Simulation summary

Formula	Space group	Theory	Remark	Top optical phonon [cm-1]
W2IrNi	Pmmm	DFT-PBE	without LO-TO splitting	232